At the r2SCAN level, LiScPb2O6 [R3] shows an a-axis lattice constant of 5.462 Å, a unit-cell parameter c of 14.58 Å, a theoretical density of 7.438 g/cm3, a ⟨dNN⟩ of 2.085 Å and an average bond length from Pb to its 6 closest atoms of 2.197 Å. At the PET-OMat-S (machine-learned potential) level, KHBr2 [No. 166] (remark: without LO-TO splitting) shows a maximum zone-center phonon frequency (no LO-TO splitting) of 885 cm⁻¹. At the r2SCAN level, Ti2Ni [No. 139] shows a bulk resistivity at room temperature of 20 μΩ cm. According to SevenNet-l3i5 (machine-learned potential), CsLiSeO4 [No. 216] has a ΔEf of -1.4 eV atom⁻¹. According to LDA, NaRbSe [No. 129] has a calculated Eg of 1.0 eV. At the PBEsol+DMFT level, ScCdNi4 [No. 216] (-2% strain applied along the [001] axis) shows a largest persistent d-electron local moment in the paramagnet of 0.108 Bohr magnetons, a highest instantaneous on-site magnetic moment of the d electrons of 0.991 Bohr magnetons and a ratio of the quasiparticle effective mass to the band mass of 1.556. According to HSE06, ScZn2 [P6/mmm] (remark: doubtful: it includes the strain energy of another functional's geometry) has a ΔEf of -0.4 eV atom⁻¹. According to r2SCAN+D3(BJ), CNH6F [No. 160] (+1% (0001) biaxial strain) (remark: without LO-TO splitting) has a maximum zone-center phonon frequency (no LO-TO splitting) of 3136 cm⁻¹.